Calculated properties

La5Ni4Cu2In11 [Cmmm] | phonons alone in r²SCAN, at 300 K | electron MFP at 300 K (r²SCAN, incl. SOC correction if any) 4.8 nm | ρph(300 K) from r2SCAN with any SOC correction 87.35 μΩ·cm
CuSn2Sb3 [Cc] | r²SCAN+rVV10 | hyperbolic bandwidth 0.00 eV | C* 2 | L* 72 | color coordinate a* -1 | CIELAB b* -1 | solar absorptance αs (flat surface) 54 %